{"formula": "C16N8H48BrCl3", "sg": "P1", "xc": "r²SCAN", "mean distance from Cl to its 3 nearest neighbours [Å]": 2.260}